Simulation summary

Formula  Method  Electron band mass [m_e]  experiment
hexagonal cadmium selenide  EV93  0.12  electron mass 0.13 m_e (at Γ)